Crystal, Symmetry, Functional, net magnetization [μB per atom]
RbLiS, P4/nmm, r²SCAN, 0.00